Task: estimate the HSE result for a Pt_Ti center in rutile TiO2 (μ_tot(q = -1) = 1 μB, μ_tot(q = -2) = 0 μB) (remark: the spin is unsure; depends on the cell's size; the host also self-traps holes; such values missed their lab check).
Answer: emission FWHM at 0 K for hole capture in charge state -2 0.42 eV

Task: estimate the DD-r2SCAN result for the N_Si–C_i pair in Si (μ_tot(q = +1) = 0 μB, μ_tot(q = 0) = 1 μB).
Answer: ε(0/+) − Ev 0.36 eV and Ec − ε(0/+) 0.79 eV

Q: What does BEEF-vdW on rev-vdW-DF2 geometries give for an ordered monolayer of the carboxylic acid C5H10O2 (R-COOH → RCOO* + H*, R = butyl, H* on a surface anion) on clean rutile SnO2 (110) surface (coverage 2.33 molecules nm⁻², 1 per surface cell) (remark: not checked against measurements; sensitive to the slab's thickness)?
A: The ΔE_rxn per molecule (vs uncoated surface + gas, negative if favourable) is -2.48 eV.

Q: What does HSE06 (partly with r2SCAN force constants) + T-matrix and Boltzmann transport give for a Ge_Zn center in ZnTe (BTE-RTA at 300 K, neutral defect density of 1e20 cm^-3) (remark: the same calculation in r2SCAN missed its lab check; from a small supercell, whose images affect the defect strongly)?
A: The phonon frequency at 50% thermal conductivity accumulation is 1.6 THz and the phonon MFP at 50% thermal conductivity accumulation is 66 nm.